Crystal, Symmetry, Theory, ΔHf [eV/atom]
Sr2TiSnO6, Fm-3m, r2SCAN+rVV10, -3.03